Computed values

* AlGa4N3P2 (Cm): PBEsol mixing energy relative to Ga4AlP5 and Ga4AlN5 in the Imm2 structure 203.7 meV per atom